When bcc Fe (+3% biaxial strain in the (110) plane) is calculated with EAM (force field), the strain energy is 21.21 meV/atom and the mean in-plane stress (negative in compression) is 9.013 GPa.
We ran HSE on VCr7 in I4/mmm (at 6 GPa) and found that its DOS within ~0.2 eV of E_F is 0.422 states/eV per atom, its shear modulus (VRH average) is 142.0 GPa, its modulus of elasticity (Hill average) is 369.7 GPa, its C11 is 494.0 GPa, its C12 is 273.4 GPa and its C13 is 167.0 GPa.
We ran GGA-PBEsol on Fe3Ni in Immm (at 2 GPa) and found that its mean carrier speed at the Fermi energy is 2.664 10⁵ m/s, its spin polarisation in the vicinity of the Fermi level is -54.03 % and its maximum local spin moment is 2.599 μB.
When MnPdRhFe in I-4m2, tetragonal (at 9 GPa) is calculated with GGA-PBEsol, the ΔV/V is -4.395 %.
We ran rev-vdW-DF2 on W2ReS2Se4 in P3m1, trigonal and found that its DOS within ~0.2 eV of E_F is 0.310 states/eV per atom.
When TaTiZr4N6 in Amm2, orthorhombic is calculated with TM, the DOS within ~0.4 eV of E_F is 0.339 states/eV per atom.
We ran HSEsol on InB3N2P2 in Pmm2, orthorhombic (+3% biaxial strain in the (010) plane, other dimensions held) and found that its threshold energy for strong absorption (10 per micrometer) is 1.231 eV, its power reflection coefficient at 589 nm is 32.72 %, its refractive index at a wavelength of 589 nm is 3.076, its imaginary refractive index (589 nm) is 1.294, its refractive index at a wavelength of 193 nm is 2.337 and its imaginary refractive index (193 nm) is 0.645.
We ran WC on LaLiTe2 in R-3m, rhombohedral and found that its formation energy per atom is -1.35 eV atom⁻¹.
We ran revTPSS on rock-salt HfN in Fm-3m (+2.4% uniaxial strain along [111], other dimensions held) and found that its DOS within ~0.2 eV of E_F is 0.309 states/eV per atom, its mean carrier speed at the Fermi energy is 10.53 10⁵ m/s, its strain energy is 8.752 meV/atom and its stress along the uniaxial loading direction (positive for tension) is 10.06 GPa.
When Zn5Ag in Cmmm, orthorhombic (+1.2% biaxial strain in the (001) plane) is calculated with GGA-PBEsol, the DOS within ~0.2 eV of E_F is 0.283 states/eV per atom and the mean in-plane stress (negative in compression) is 1.401 GPa.
We ran r²SCAN on stannite-type ZnCu2GeS4 (+1.5% shear strain between [001] and [100]) and found that its median energy of optical excitations is 5.111 eV, its strain energy is 0.657 meV/atom and its shearing stress is 0.765 GPa.
We ran LDA+U on MnF3 in Pm-3m, cubic and found that its magnetic moment per atom is 1.00 μB/atom.